Computed values

According to DFT-PBEsol, Rh (#225) ([11-2] shear on (111) at fixed hydrostatic p = 8 GPa, other σ_ij relaxed, σ and ε taken with respect to the unsheared state at p) has a Cauchy shear stress τ under 15.7% shear deformation of 15.1 GPa, a Cauchy shear stress τ under 17.5% shear deformation of 14.9 GPa and a Cauchy shear stress τ under 21% shear deformation of 12.9 GPa.

According to B3LYP-D4/C-PCM with no outer waters, aqueous-phase [Ru(C4H5O4)(OH)(H2O)4]+ (octahedral, doublet, ligand bound by 1 carboxyl O, protonated at carboxyl O; ligand, in any protonation state: succinate) has an O–H bond length of the H with the most positive partial charge of 0.973 Å, a vibrational zero-point energy of 555.8 kJ/mol and a coordination number of the Ru center of 6.

At the harmonic transition-state theory on RPBE//rev-vdW-DF2 level, the reaction Ru(acac)2(CO)2* → Ru(CH3C(O)CHC(CH2)O)(acac)(CO)2* + H* on Ru(0001) precovered with 12.6 Si per nm² (1.59 nm² cell, acac: acetylacetonate) (remark: the layer has a lower arrangement that the search missed; the barrier may be far too high, as the path may not begin at the reactant's lowest pose; the surface itself rearranges; the layer rearranges into a lower form than its reference; the search may have missed a lower arrangement of the layer; only an estimate, as no saddle converged; may be too fast, as any rise to the separated fragments isn't counted) shows a log10 of the reactive uptake coefficient per gas-surface collision at T = 300 °C of -26.5.

At the LAK on r2SCAN geometries level, an In atom (neighbours O at 2.01, 2.07, 2.08 and 2.58 Å; H at 1.89 Å; nearest metal Ga at 3.07 Å; 1.89 Å from the defect) at an O vacancy holding one H (charge +1; as H on metal; the missing O was bonded to 2 In and 2 Zn; nearest metals In at 2.0 Å, Zn at 2.2 Å, In at 2.3 Å, Zn at 2.6 Å and In at 3.4 Å) in a-InGaZnO (In:Ga:Zn = 4:2:3) (remark: such values missed their lab check, which had only other elements; a learned potential made the glass; the sign means little, as η is near 1) shows a C_Q(¹¹⁵In) of 149 MHz and an asymmetry parameter η of the electric field gradient tensor of 0.99.

At the RPBE//r2SCAN+rVV10 level, the reaction Hthd → C11H19O2* + H* (by C-H scission; Hthd = 2,2,6,6-tetramethyl-3,5-heptanedione (enol)) on pristine Mo(110) (1.54 nm² surface unit cell) (remark: r2SCAN+rVV10 missed its lab check on barriers) shows an activation energy E_a referenced to the adsorbed state of 0.81 eV and a TS energy relative to separated reactants of 0.89 eV.

According to optB88-vdW//rev-vdW-DF2, the surface reaction CH3CH2CH2CH_ads → CH3CH2CH2C_ads + H_ads on single-crystal Ir(111) (remark: the same calculation in rev-vdW-DF2 missed its lab check; the saddle is mainly another motion than the bond's breaking) has a reaction barrier measured from the adsorbed reactant of 0.09 eV.

At the transition-state theory on r2SCAN+rVV10 level, TiCl4 adsorbed on a full inhibitor layer of butanethiol (bound by BuSH → C4H9S* + ½ H2; 5.6 per nm²), less one molecule per cell, on bare TiN(100) (1.78 nm² cell) (remark: not checked against measurements; its electronic state is in doubt; the reference layer relaxed to a lower form; with estimated vibrations) shows a molecular desorption activation energy from the local Arrhenius slope at 250 °C of 0.35 eV, a log10(A_des / s⁻¹) for molecular desorption at 250 °C of 16.2, a log10 of the rate constant for non-dissociative desorption in s⁻¹ at 150 °C of 12.0 and a log10 of the rate constant for non-dissociative desorption in s⁻¹ at 250 °C of 12.9.

According to CCSD(T)//ωB97X-D3(BJ), the gas-phase bond fission of WFCl3 yielding WCl3 + F (remark: not checked against measurements) has a BDE(0 K) of 5.00 eV.

According to HSE06 ΔSCF on r2SCAN+rVV10 geometries, a surface Al atom (bonded to 5 O, and to O of the adsorbate; 2.0 Å below the adsorbate-free surface's top heavy atom) beside intact adsorbed butanal on amorphous Al2O3 surface with OH at an areal density of 7.2 nm⁻² (surface concentration Γ = 0.90 nm⁻²) (remark: one small patch, and a learned potential made the glass; the surface is metastable, as it has a lower form; its calibration, in a metal, may not carry over) has an Al 2p3/2 binding energy (referenced to the vacuum level of the adsorbate-free surface, calibrated to one measured line) of 79.81 eV.

At the ωB97M-V/SMD//B3LYP-D4 with no outer waters level, [Sr(NH3)(H2O)8]2+ (solvent: water) (tricapped trigonal prismatic, singlet) shows a strontium–ammonia Wiberg bond order of 0.06, a lowest Wiberg index between strontium and an aqua ligand of 0.04 and a greatest Sr–O_w Wiberg index among the water ligands of 0.05.

According to rev-vdW-DF2, Ir3Si5 (P21/c) has a mean atomic volume of 15.0 Å³/atom.

At the rev-vdW-DF2 level, the RhF6(a) + SiH3(a) → RhF5(a) + SiH3F(a) step at the silicon-terminated (011) plane of the MnP-type phase of RhSi (indexed with b < a < c) (remark: this method puts whole depositions too far uphill) shows a reaction energy relative to isolated adsorbed species, without coadsorbate interactions of -1.80 eV.

At the DFT (r2SCAN) level, migration of the H interstitial in A-type La2O3 (path: the lowest for long-range travel within one plane, charge +1) (remark: a rival form or path lies close; it may have changed its form; not checked against measurements) shows a migration energy at +2% biaxial strain in the (001) plane of 0.716 eV.

At the r2SCAN+rVV10 level, rutile TiO2 with 1 Bi for Ti and 1 Ta for Ti in 8 formula units (lowest arrangement found, stress-free, space group Cm) (remark: not checked against measurements) shows an effective number of nearest neighbors around Ti of 5.3, a maximum titanium offset with respect to its site in the ideal structure of 0.30 Å, a ⟨Ta–X⟩ bond length of 1.981 Å, a shortest Ta–ligand distance of 1.883 Å, an effective number of nearest neighbors around Ta of 5.8 and a maximum tantalum offset with respect to its site in the ideal structure of 0.13 Å.

According to r2SCAN+rVV10//rev-vdW-DF2, adsorbed Co(CH2CHCH2)(CO)3 on Co(0001) (remark: the same calculation in rev-vdW-DF2 missed its lab check; its magnetic state may differ from rev-vdW-DF2's) has a surface binding energy of the adsorbate, E_b (negative if bound) of -2.78 eV and a formation energy (reference phases: Co(s), CH4(g), H2O(g), H2(g)) of 7.65 eV.

At the scalar-relativistic ωB97M-V level, a free pair of neutral gallium and lead atoms (lowest electronic state found, head-on collision, vs. center-of-mass energy) (remark: not checked against measurements) shows a minimum interatomic separation R_min in a collision at 300 eV of 0.929 Å, a minimum interatomic separation R_min in a collision at 1000 eV of 0.685 Å and a minimum interatomic separation R_min in a collision at 3000 eV of 0.504 Å.

According to r2SCAN + Kubo-Greenwood on PBEsol geometries, a random distribution of Ni on the Al sublattice of Ni2Al3 (#164) (mean over directions with stationary atoms, defect-to-lattice-site ratio 6.0:100, or 10% of the aluminum positions) (remark: not checked against measurements) has a residual electrical resistivity of 57.2 micro-ohm cm and a residual resistivity per unit defect concentration of 9.5 μΩ cm per % of sites.

According to DD-PBE0 on HSE06 geometries, interstitial H in HfZrO4 (Pc) (polar orthorhombic phase, Hf and Zr in alternate (001) planes, charge 0, spin 1/2, about C1 symmetry, nucleus: O with 2 Hf at 2.12 to 2.27 Å and 2 Zr at 2.14 to 2.22 Å, 2.22 Å from the atom with the most spin) (remark: this charge is never the stable one; the sign means little, as η is near 1) has a ¹⁷O quadrupolar coupling constant C_Q of -1.14 MHz.

According to DFT-PBEsol, SrRu2P2 (I4/mmm) (r2SCAN structure) has a (ρ₀λ)_a, constant mean free path of 19.5 ×10⁻¹⁶ Ω m², a ρ₀λ product along c (constant mean free path approximation) of 22.7 ×10⁻¹⁶ Ω m² and a resistivity-mean free path product ρλ in the constant-λ approximation (from the orientationally averaged conductivity) of 20.4 ×10⁻¹⁶ Ω m².

At the DFT (r2SCAN) level, O-vacancy defect near the interface of an amorphous Al2O3 film on amorphous InGaZn4O7 (site with 1 Ga, 1 In and 1 Zn neighbors in amorphous InGaZn4O7, 3.8 Å away from interface 2) (remark: one site in one model; the glass itself may hold the carrier; the defect moves or rebonds away from this site; a nearby site is lower; a lower state of another sort isn't counted; not converged with the cell's size; a lower structure may be missing; the same calculation in HSE06 missed its lab check) shows an E(+2/0) − E_V, with E_V of amorphous InGaZn4O7 of 0.77 eV.

According to ωB97M-V//ωB97X-D3(BJ), gaseous MoH2 (name: molybdenum dihydride) has a ground state multiplicity M of 5.

At the PBEsol ΔSCF on r2SCAN geometries level, Nb_{Hf} in monoclinic HfO2 (#14) (charge +1, atom: O with 1 Nb at 1.93 Å and 2 Hf at 2.13 to 2.21 Å, 1.9 Å from the defect) (remark: such values missed their lab check) shows an oxygen 1s core-electron binding energy minus its value at the same site in the defect-free lattice of 0.62 eV and an O 1s BE shift referenced to the mean over O sites in the pristine host of 0.38 eV.

According to r2SCAN ΔSCF on HSE06 geometries, an O atom (bonded to 2 Hf at 1.88 to 1.98 Å with an angle of 136°; 4.0 Å into the amorphous HfO2 from the SiO2/HfO2 interface nearest the channel's upper face) in a stack of aluminum-doped HfO2/SiO2 on (001) silicon (remark: atoms' shifts narrowly missed their lab check; one small model of the interface; a final state kept from drawing electrons into an empty level; includes this model's interface dipole) has a ΔE_B(O 1s) relative to the average inside the amorphous SiO2 on the upper channel face of -1.41 eV.

According to r2SCAN+rVV10, the reaction InCl3(DME)* + 3 H* (on O) → In vacancy holding 3 H + InCl3(DME)(g) (DME = 1,2-dimethoxyethane) at a top In atom (originally bonded to 5 O) on clean bixbyite In2O3(111) (surface unit cell of 1.78 nm²) (remark: not checked against measurements; a state may be metastable; the last uptake includes an O atom's return to its site) has a desorption energy of the etching product of 3.10 eV.